DFT results

SiTe2 (Ibam); r2SCAN+rVV10 shifted to the HSE06 gap; refractive index n (λ → ∞) 2.80; high-frequency dielectric constant 7.83; 589 nm refractive index 3.26; long-wavelength birefringence 0.435; 589 nm birefringence 0.639; absorption threshold for vertical transitions at α = 1 μm⁻¹ 1.81 eV
C10H18N4O3 (Cmcm); r2SCAN+rVV10 shifted to the HSE06 gap; refractive index n (λ → ∞) 1.73; high-frequency dielectric constant 3.00; 589 nm refractive index 1.78; long-wavelength birefringence 0.324; 589 nm birefringence 0.373; Abbe number Vd 22
Rb3Tl3CoF8 (R-3m); r2SCAN+U shifted to the HSE06 gap; refractive index n (λ → ∞) 1.66; high-frequency dielectric constant 2.75; 589 nm refractive index 1.69; long-wavelength birefringence 0.010; 589 nm birefringence 0.017; Abbe number Vd 27
KNd2CuS4 (Cmcm); r2SCAN shifted to the HSE06 gap; refractive index n (λ → ∞) 2.38; high-frequency dielectric constant 5.67; 589 nm refractive index 2.56; long-wavelength birefringence 0.146; 589 nm birefringence 0.191; absorption threshold for vertical transitions at α = 1 μm⁻¹ 2.33 eV